Simulation summary

Task: estimate the a collision-limit estimate on PBE0-D3(BJ) result for the gas-phase reaction TiCl3(OMe) → TiCl3 + OMe (remark: not checked against measurements).
Answer: upper bound on log10(k∞/s⁻¹) at 200 °C -22.5, upper bound on log10(k∞/s⁻¹) at 300 °C -15.3 and upper bound on log10(k∞/s⁻¹) at 400 °C -10.3

Task: estimate the a collision-limit estimate on ωB97M(2)//PBE0-D3(BJ) result for the gas-phase reaction TaI2 → TaI + I (remark: not checked against measurements; a ground state's spin is unsure; spin-orbit coupling is treated only roughly).
Answer: upper bound on log10(k∞/s⁻¹) at 200 °C -28.3, upper bound on log10(k∞/s⁻¹) at 300 °C -20.5 and upper bound on log10(k∞/s⁻¹) at 400 °C -15.1

Task: estimate the a collision-limit estimate on ωB97M-V//PBE0-D3(BJ) result for the gas-phase reaction SnMe3(OiPr) → SnMe2(OiPr) + Me (remark: not checked against measurements).
Answer: upper bound on log10(k∞/s⁻¹) at 200 °C -13.4, upper bound on log10(k∞/s⁻¹) at 300 °C -7.9 and upper bound on log10(k∞/s⁻¹) at 400 °C -4.0

Task: estimate the a collision-limit estimate on ωB97M(2)//PBE0-D3(BJ) result for the gas-phase reaction ReO3(NEt2) → ReO3 + NEt2 (remark: not checked against measurements).
Answer: upper bound on log10(k∞/s⁻¹) at 200 °C -20.5, upper bound on log10(k∞/s⁻¹) at 300 °C -13.6 and upper bound on log10(k∞/s⁻¹) at 400 °C -8.7